* lead zirconate titanate 50/50 (I4mm), neutral oxygen vacancy (V_O) (next to 1 Zr), pure-element reservoirs, 30-atom supercell: r2SCAN meta-GGA (remark: doubtful: it includes the strain energy of another functional's geometry) E_f 5.57 eV
* Ge2Si7C (Cm), neutral antisite germanium on the silicon sublattice (Ge_Si) (site 5 of 7), pure-element reservoirs, 30-atom supercell: DFT (PBE) (remark: doubtful: it includes the strain energy of another functional's geometry) E_f 0.19 eV
* RuRhAl2 (Pm), neutral ruthenium vacancy (V_Ru) (site 1 of 3), pure-element reservoirs, 24-atom supercell: PET-MAD-S 1.6 (machine-learned potential) E_f 1.60 eV
* HfZrTi2O8 (I-4), neutral copper interstitial defect (Cu_i), pure-element reservoirs, 24-atom supercell: WC (remark: doubtful: it includes the strain energy of another functional's geometry) E_f 4.28 eV